Simulation summary

Crystal; Case; Functional; Remark; Result
the gas-phase reaction Rh(iPr-amd)(chd) → Rh(iPr-amd) + chd; chd: 1,3-cyclohexadiene, iPr-amd: N,N'-diisopropylacetamidinato; CCSD(T)//PBE0-D3(BJ); "not checked against measurements; a ground state's spin is unsure"; BDE_298 338.6 kJ mol⁻¹
the gas-phase reaction Hf(OH) → Hf + OH; -; r²SCAN-D4//PBE0-D3(BJ); "not checked against measurements; spin-orbit coupling is treated only roughly"; BDE_298 526.7 kJ mol⁻¹
gas-phase reaction SnCl2 → SnCl + Cl; -; r²SCAN-D4//PBE0-D3(BJ); spin-orbit coupling is treated only roughly; BDE_298 385.0 kJ mol⁻¹
gas-phase reaction Te(NMe2) → Te + NMe2; -; CCSD(T)//PBE0-D3(BJ); "not checked against measurements; spin-orbit coupling is treated only roughly"; BDE_298 185.4 kJ mol⁻¹
the gas-phase reaction Ti(NMe2)2(OH)2 → Ti(NMe2)(OH)2 + NMe2; -; CCSD(T)//PBE0-D3(BJ); not checked against measurements; BDE_298 315.1 kJ mol⁻¹
the gas-phase reaction HfCpEt3 → HfCpEt2 + Et; -; CCSD(T)//PBE0-D3(BJ); not checked against measurements; BDE_298 306.8 kJ mol⁻¹
gas-phase reaction Zr(SiH3)(NMe2)3 → Zr(SiH3)(NMe2)2 + NMe2; -; PBE0-D3(BJ); not checked against measurements; "BDE_298 378.8 kJ mol⁻¹; reaction entropy at a temperature of 298 K and a pressure of 1 bar 214 J/(mol K)"
gas-phase reaction GeCl3(NH2) → GeCl3 + NH2; -; PBE0-D3(BJ); not checked against measurements; "BDE_298 336.6 kJ mol⁻¹; reaction entropy at a temperature of 298 K and a pressure of 1 bar 157 J/(mol K)"
gas-phase reaction SbH2(SiH3) → SbH2 + SiH3; -; r²SCAN-D4//PBE0-D3(BJ); -; BDE_298 228.3 kJ mol⁻¹
gas-phase reaction WF5 → WF4 + F; -; CCSD(T)//PBE0-D3(BJ); -; BDE_298 437.4 kJ mol⁻¹
gas-phase reaction Mn(dmp)2 → Mn(dmp) + dmp; dmp: 3-dimethylaminopropyl; ωB97M-V//PBE0-D3(BJ); not checked against measurements; "BDE_298 322.7 kJ mol⁻¹; reaction Gibbs energy, ΔrG, at T = 298 K and p = 1 bar 256 kJ mol⁻¹; reaction Gibbs energy, ΔrG, at T = 500 K and p = 1 bar 209 kJ mol⁻¹; reaction Gibbs energy, ΔrG, at T = 700 K and p = 1 bar 162 kJ mol⁻¹"
the gas-phase reaction TeMePh → TeMe + Ph; -; PBE0-D3(BJ); "not checked against measurements; spin-orbit coupling is treated only roughly"; "BDE_298 259.7 kJ mol⁻¹; reaction entropy at a temperature of 298 K and a pressure of 1 bar 163 J/(mol K)"